We ran r2SCAN+D3(BJ)-ATM on InLuOSe$_{2}$ (P4/nmm) and found that its formation energy is -1.97 eV/atom.
When As$_{2}$Ga$_{2}$InN (Imm2) is calculated with PET-OMAD-S (machine-learned potential), the formation energy is -0.10 eV/atom.
We ran DFT-PBEsol on PdSiF6 (R-3m) and found that its formation energy is -2.17 eV/atom.
When In$_{2}$MoO$_{8}$Se (Cmmm) is calculated with DFT (LDA) (remark: doubtful: it includes the strain energy of another functional's geometry), the formation energy is -1.76 eV/atom.
We ran RPA@r2SCAN on LiN$_{3}$ (C2/m) and found that its formation energy is 0.00 eV/atom. As measured, LiN3 (C2/m) has a formation enthalpy of 10.8 kJ/mol (298 K).
When Ba2PSbO6 (Fm-3m) is calculated with GAM, the formation energy is -1.80 eV/atom.
We ran AM05 on Mg2LaYSc2Pt4 (C222) (remark: doubtful: it includes the strain energy of another functional's geometry) and found that its formation energy is -0.87 eV/atom.
We ran DFT-PBEsol on AuHf (P4/nmm) and found that its formation energy is -0.57 eV/atom.
We ran DFT-PBEsol on AlAs$_{3}$N$_{3}$P (P3m1) and found that its formation energy is 0.21 eV/atom.
When tetragonal CaAuAlSi2 (I-4m2, tetragonal) is calculated with DFT-PBEsol, the formation energy is -0.44 eV/atom.
When BaNi2Si2N (I4/mmm) is calculated with hybrid DFT (HSE06), the formation energy is -0.68 eV/atom.
When CoPtSi$_{2}$ (P2$_{1}$) is calculated with DFT-PBEsol, the formation energy is -0.53 eV/atom.
We ran DFT-PBEsol on ordered MoAs$_{1.75}$P$_{0.25}$ (P3m1) and found that its formation energy is -0.24 eV/atom.
We ran DFT (r2SCAN) on ordered In$_{1.5}$Ga$_{0.5}$S$_{2}$Te (Cm) and found that its formation energy is -0.67 eV/atom.
We ran DFT (r2SCAN) on Al$_{4}$BNSb$_{4}$ (R3m) and found that its formation energy is 0.05 eV/atom.
When Ge$_{4}$SiSn$_{7}$ (P3m1) is calculated with PBEsol+D3(BJ) (remark: doubtful: it includes the strain energy of another functional's geometry), the formation energy is 0.09 eV/atom.